amorphous InGaZnO4, O atom (bonded to 1 In, 1 Ga and 2 Zn; to 1 Ga and 2 Zn without the defect; 2.64 Å from the defect) at an O vacancy holding two H (charge 0; as two H on metals; the missing O was bonded to 3 In and 1 Zn; nearest metals Zn at 1.9 Å, In at 2.2 Å, In at 2.2 Å, In at 2.3 Å and Zn at 3.0 Å) by HSE06 on r2SCAN geometries (remark: such values missed their lab check; a learned potential made the glass) -> quadrupole coupling C_Q of ¹⁷O -1.59 MHz
amorphous In-Ga-Zn oxide (In:Ga:Zn = 2:2:1), O atom (bonded to 3 In and 1 Zn; 3.29 Å from the defect) at interstitial H (charge -1; as a hydroxyl; nearest metals Ga at 2.4 Å, In at 2.6 Å, In at 2.6 Å, In at 2.6 Å and In at 2.9 Å) by HSE06 on r2SCAN geometries (remark: such values missed their lab check; a learned potential made the glass; it may ionize in a larger cell; metals trap two of the electrons, and in HSE06 such forms are almost never as stable as charge +1) -> quadrupole coupling C_Q of ¹⁷O 2.59 MHz
amorphous In-Ga-Zn-O (In:Ga:Zn = 4:2:3), O atom (bonded to 1 In and 2 Zn; 3.56 Å from the defect) at an O vacancy holding one H (charge +1; as H on metal; the missing O was bonded to 3 In and 1 Zn; nearest metals In at 2.1 Å, In at 2.3 Å, Zn at 2.3 Å, In at 2.4 Å and Zn at 3.2 Å) by r2SCAN meta-GGA (remark: such values missed their lab check; a learned potential made the glass) -> quadrupole coupling C_Q of ¹⁷O 4.12 MHz, field-gradient asymmetry η 0.78
amorphous In-Ga-Zn oxide (In:Ga:Zn = 1:1:2), O atom (bonded to 1 In, 1 Ga and 2 Zn; 3.98 Å from the defect) at interstitial H (charge -1; as a hydroxyl; nearest metals Zn at 2.4 Å, Zn at 2.5 Å, Zn at 2.6 Å, In at 2.8 Å and Zn at 3.1 Å) by LAK on r2SCAN geometries (remark: such values missed their lab check; a learned potential made the glass; it may ionize in a larger cell; metals trap two of the electrons, and in HSE06 such forms are almost never as stable as charge +1) -> quadrupole coupling C_Q of ¹⁷O 1.40 MHz
amorphous InGaO_x (In/Ga = 1/1), O atom (bonded to 2 In and 1 Ga; 3.97 Å from the defect) at an O vacancy holding two H (charge +2; as one H on metal and a hydroxyl; the missing O was bonded to 2 In and 1 Ga; nearest metals Ga at 1.9 Å, In at 2.3 Å, In at 2.3 Å, Ga at 3.6 Å and In at 3.7 Å) by HSE06 on r2SCAN geometries (remark: such values missed their lab check; a learned potential made the glass) -> quadrupole coupling C_Q of ¹⁷O 5.01 MHz
amorphous In-Ga-Zn-O (In:Ga:Zn = 2:1:2), O atom (bonded to 3 In and 1 Ga; 2.44 Å from the defect) at interstitial H (charge -1; as H on metal; nearest metals Zn at 1.7 Å, In at 1.8 Å, In at 2.4 Å, In at 3.1 Å and Zn at 3.6 Å) by r2SCAN meta-GGA (remark: such values missed their lab check; a learned potential made the glass; usually not the lowest form at this charge; the sign means little, as η is near 1) -> quadrupole coupling C_Q of ¹⁷O 3.43 MHz, field-gradient asymmetry η 0.94
amorphous In-Ga-Zn-O (In:Ga:Zn = 1:2:1), O atom (bonded to 1 In, 1 Ga and 1 Zn at 1.84 to 2.07 Å), pristine, quenched model 2 by LAK on r2SCAN geometries (remark: such values missed their lab check; a learned potential made the glass) -> quadrupole coupling C_Q of ¹⁷O 4.46 MHz
amorphous In-Ga-Zn-O (In:Ga:Zn = 1:4:1), O atom (bonded to 1 In and 2 Ga at 1.84 to 2.21 Å), pristine, quenched model 1 by HSE06 on r2SCAN geometries (remark: such values missed their lab check; a learned potential made the glass) -> quadrupole coupling C_Q of ¹⁷O 6.03 MHz
amorphous In-Ga-Zn-O (In:Ga:Zn = 3:1:2), O atom (bonded to 3 In and 1 Zn; 3.05 Å from the defect) at an O vacancy (charge 0; the missing O was bonded to 2 In and 1 Ga; nearest metals In at 1.7 Å, In at 2.3 Å, Ga at 2.4 Å, Ga at 3.1 Å and Zn at 3.5 Å) by HSE06 on r2SCAN geometries (remark: such values missed their lab check; a learned potential made the glass; it may ionize in a larger cell) -> quadrupole coupling C_Q of ¹⁷O -2.78 MHz
amorphous InGaO_x (In/Ga = 3/1), O atom (bonded to 3 In and 1 Ga at 1.91 to 2.29 Å), pristine, quenched model 2 by HSE06 on r2SCAN geometries (remark: such values missed their lab check; a learned potential made the glass) -> quadrupole coupling C_Q of ¹⁷O -2.52 MHz
amorphous In-Ga-Zn-O (In:Ga:Zn = 1:3:2), O atom (bonded to 1 In, 1 Ga and 1 Zn; 3.44 Å from the defect) at interstitial H (charge +1; as a hydroxyl; nearest metals Ga at 2.5 Å, Zn at 2.6 Å, Zn at 2.6 Å, Zn at 2.7 Å and Zn at 2.7 Å) by LAK on r2SCAN geometries (remark: such values missed their lab check; a learned potential made the glass) -> quadrupole coupling C_Q of ¹⁷O 2.02 MHz
amorphous In-Ga-Zn-O (In:Ga:Zn = 4:1:1), O atom (bonded to 2 In and 1 Ga; 2.82 Å from the defect) at an O vacancy (charge 0; the missing O was bonded to 1 In and 2 Ga; nearest metals Ga at 1.4 Å, In at 1.9 Å, Ga at 2.0 Å, In at 3.5 Å and In at 3.6 Å) by HSE06 on r2SCAN geometries (remark: such values missed their lab check; a learned potential made the glass) -> quadrupole coupling C_Q of ¹⁷O 3.91 MHz
amorphous InZnO_x (In/Zn = 1/2), O atom (bonded to 1 In and 3 Zn at 1.99 to 2.33 Å), pristine, quenched model 1 by HSE06 on r2SCAN geometries (remark: such values missed their lab check; a learned potential made the glass) -> quadrupole coupling C_Q of ¹⁷O -2.59 MHz
amorphous In-Ga-Zn-O (In:Ga:Zn = 10:1:1), O atom (bonded to 4 In at 2.18 to 2.31 Å), pristine, quenched model 1 by HSE06 on r2SCAN geometries (remark: such values missed their lab check; a learned potential made the glass) -> quadrupole coupling C_Q of ¹⁷O 1.38 MHz
amorphous In-Ga-Zn oxide (In:Ga:Zn = 2:1:1), O atom (bonded to 3 In and 1 Ga; 3.28 Å from the defect) at an O vacancy (charge 0; the missing O was bonded to 1 In, 1 Ga and 1 Zn; nearest metals Zn at 1.5 Å, Ga at 1.7 Å, In at 2.1 Å, Ga at 2.9 Å and Zn at 3.5 Å) by HSE06 on r2SCAN geometries (remark: such values missed their lab check; a learned potential made the glass) -> quadrupole coupling C_Q of ¹⁷O -2.39 MHz
amorphous In-Ga-Zn-O (In:Ga:Zn = 3:1:1), O atom (bonded to 3 In and 1 Ga; 2.81 Å from the defect) at an O vacancy (charge 0; the missing O was bonded to 3 In and 1 Ga; nearest metals In at 1.7 Å, Ga at 1.7 Å, In at 2.6 Å, In at 2.8 Å and In at 3.5 Å) by HSE06 on r2SCAN geometries (remark: such values missed their lab check; a learned potential made the glass) -> quadrupole coupling C_Q of ¹⁷O -2.97 MHz
Ga2O3 in the amorphous state, O atom (bonded to 3 Ga at 1.85 to 1.97 Å), pristine, quenched model 4 by r2SCAN meta-GGA (remark: such values missed their lab check; a learned potential made the glass) -> quadrupole coupling C_Q of ¹⁷O 4.31 MHz, field-gradient asymmetry η 0.15
amorphous In-Ga-Zn-O (In:Ga:Zn = 2:3:1), O atom (bonded to 1 In and 2 Ga; 2.94 Å from the defect) at an O vacancy (charge 0; the missing O was bonded to 1 In and 2 Ga; nearest metals Ga at 1.5 Å, Ga at 1.5 Å, In at 2.3 Å, Ga at 2.7 Å and Ga at 3.5 Å) by LAK on r2SCAN geometries (remark: such values missed their lab check; a learned potential made the glass) -> quadrupole coupling C_Q of ¹⁷O 4.07 MHz
amorphous InGaO_x (In/Ga = 1/2), O atom (bonded to 2 In and 2 Ga at 1.86 to 2.36 Å), pristine, quenched model 1 by r2SCAN meta-GGA (remark: such values missed their lab check; a learned potential made the glass) -> quadrupole coupling C_Q of ¹⁷O -1.88 MHz, field-gradient asymmetry η 0.28
amorphous GaZnO_x (Ga/Zn = 2/1), O atom (bonded to 2 Ga and 1 Zn; 3.98 Å from the defect) at interstitial H (charge +1; as a hydroxyl; nearest metals Zn at 2.3 Å, Ga at 2.4 Å, Zn at 2.6 Å, Zn at 2.8 Å and Ga at 3.1 Å) by LAK on r2SCAN geometries (remark: such values missed their lab check; a learned potential made the glass) -> quadrupole coupling C_Q of ¹⁷O 5.03 MHz
amorphous InGaO_x (In/Ga = 2/1), O atom (bonded to 3 In and 1 Ga; 3.29 Å from the defect) at interstitial H (charge -1; as a hydroxyl; nearest metals Ga at 2.3 Å, In at 2.6 Å, Ga at 2.7 Å, In at 3.0 Å and Ga at 3.5 Å) by r2SCAN meta-GGA (remark: such values missed their lab check; a learned potential made the glass; it may ionize in a larger cell; metals trap two of the electrons, and in HSE06 such forms are almost never as stable as charge +1; includes a lasting rearrangement of the glass) -> quadrupole coupling C_Q of ¹⁷O 3.13 MHz, field-gradient asymmetry η 0.85
amorphous InZnO_x (In/Zn = 1/5), O atom (of a hydroxyl; neighbours Zn at 2.06 Å (which has 4 O), Zn at 2.07 Å (4 O), Zn at 2.09 Å (4 O); H at 0.970 Å; 0.97 Å from the defect) at interstitial H (charge +1; as a hydroxyl; nearest metals Zn at 2.4 Å, Zn at 2.5 Å, Zn at 2.5 Å, Zn at 2.6 Å and Zn at 2.7 Å) by LAK on r2SCAN geometries (remark: such values missed their lab check; a learned potential made the glass; includes a lasting rearrangement of the glass) -> quadrupole coupling C_Q of ¹⁷O -6.61 MHz, field-gradient asymmetry η 0.38
amorphous InGaO_x (In/Ga = 1/5), O atom (bonded to 3 Ga; 3.96 Å from the defect) at interstitial H (charge -1; as a hydroxyl; nearest metals Ga at 2.5 Å, Ga at 2.5 Å, Ga at 2.7 Å, Ga at 3.0 Å and Ga at 3.1 Å) by HSE06 on r2SCAN geometries (remark: such values missed their lab check; a learned potential made the glass; metals trap two of the electrons, and in HSE06 such forms are almost never as stable as charge +1; includes a lasting rearrangement of the glass) -> quadrupole coupling C_Q of ¹⁷O 6.77 MHz
amorphous Ga-Zn oxide (Ga:Zn = 1:2), O atom (bonded to 2 Ga and 1 Zn at 1.85 to 2.01 Å), defect-free, quenched sample 2 by r2SCAN meta-GGA (remark: such values missed their lab check; a learned potential made the glass) -> quadrupole coupling C_Q of ¹⁷O 4.95 MHz, field-gradient asymmetry η 0.54